DFT results

crystal & system & functional & average length of the stretching bonds [angstrom] & bond-projected interatomic force constant in Cartesian coordinates [eV/Å²] & contrib. of named motion to band [%] \\
\hline
hydroxylated (101) face of α-cristobalite SiO2 with 4.9 OH nm⁻² present as single silanols & band of the Si-O stretch of OH bonded to Si (mixed with the motion of the slab's own bonds; one mode per cell) at the reacting site before the step O-HfCl3* + H2S → O-HfCl2(SH)* + HCl (earlier: HfCl4 binds at O-H and loses Cl as HCl), slab model with a cell area of 1.6 nm² & r2SCAN+rVV10 & 1.619 & 27.7 & 64 \\